Q: What does r²SCAN give for Al4GeHfO10 (Amm2)?
A: The hole conductivity effective mass (directional harmonic mean) is 1.312 m_e.

Q: What does PBEsol give for Cd3Zn3S2Se4 (P3m1)?
A: The hole conductivity effective mass (directional harmonic mean) is 0.261 m_e, the G$_{H}$ is 20.60 GPa, the Hill Young's modulus E$_{H}$ is 55.42 GPa, the C11 is 85.12 GPa and the C12 is 46.05 GPa.

Task: estimate the r²SCAN result for RbCsSc$_{2}$S$_{4}$ (No. 187).
Answer: hole conductivity effective mass (directional harmonic mean) 0.658 m_e

Q: What does r2SCAN-L give for Hf$_{2}$Nb$_{3}$V$_{3}$S$_{12}$ (No. 1)?
A: The hole conductivity effective mass (directional harmonic mean) is 4.622 m_e.

Q: What does r²SCAN give for SnHfO3 (R3m)?
A: The hole conductivity effective mass (directional harmonic mean) is 0.968 m_e.

Q: What does BEEF-vdW give for MoWO$_{6}$ (No. 2)?
A: The hole conductivity effective mass (directional harmonic mean) is 2.497 m_e and the enthalpy of mixing ΔH$_{mix}$ from the P21/c end members WO$_{3}$ and MoO$_{3}$ is 8.587 meV atom⁻¹.

Q: What does AM05 give for CsLi2Sb (R-3m)?
A: The hole conductivity effective mass (directional harmonic mean) is 0.312 m_e.

Q: What does TM give for SrCaAg$_{2}$P$_{2}$ (No. 164) (remark: doubtful: the gap is so narrow that the bands may be inverted)?
A: The hole conductivity effective mass (directional harmonic mean) is 0.085 m_e.